Computed values

Sr4Ca4Si3Ge [I4mm] was studied in DFT-LDA (remark: doubtful: the gap is so narrow that the bands may be inverted), where its average electron effective mass equals 0.32 mₑ.